First-principles data

According to HLE17, Ca6 Ir1 Pd1 Sr2 (space group Fm-3m) has a DOS within ~0.4 eV of EF of 0.776 states/eV per atom.
At the LDA level, Ba1 P4 Pd2 (space group I4/mmm) shows a DOS within ~0.4 eV of EF of 0.300 states/eV per atom.
According to HSE06, a neutral La-on-Y antisite in LaYSbO2 (space group I4mm) (25-atom cell) has a DOS within ~0.4 eV of EF of 0.137 states/eV per atom.
At the r2SCAN+rVV10 level, Hf substituting for Ti in Ti3Ni2Au3 (space group P-62m) (1 in 9) (remark: doubtful: the average over energy may be far from the value at the Fermi level itself, and can even change the other way) shows a DOS within ~0.4 eV of EF of 0.725 states/eV per atom.
According to TM, Mo1 Nb1 S8 W2 (space group P1) has a DOS within ~0.4 eV of EF of 0.283 states/eV per atom.
At the mBEEF level, Zr substituting for Nb in cubic perovskite BaNbO3 (space group Pm-3m) (1 in 8) shows a DOS within ~0.4 eV of EF of 0.274 states/eV per atom.
According to optPBE-vdW, a neutral Pt antisite on the Mn site (Pt_Mn) in Mn2 Ni5 Pt1 (space group Pbam) (32 atoms per supercell) has a DOS within ~0.4 eV of EF of 1.160 states/eV per atom, a spin polarization near the Fermi level of 4.03 %, a total magnetization of the cell of 34.13 μ_B and a largest atomic spin magnetic moment of 3.230 μ_B.
According to PBEsol, Al1 Cu6 Ni1 (space group P4/mmm) has a DOS within ~0.4 eV of EF of 0.379 states/eV per atom.